Simulation summary

Compound  System  Theory  Shortest F–Ir bond length between adsorbate and surface [angstrom]  max. Ir-F bond length (adsorbate) [angstrom]
IrF$_{6}$_ad on the mixed Al–Ir termination of IrAl(110) already covered by Ir adatoms at an areal density of 15.6 nm⁻²  1.02 nm² of surface per periodic cell  rev-vdW-DF2  2.11  2.01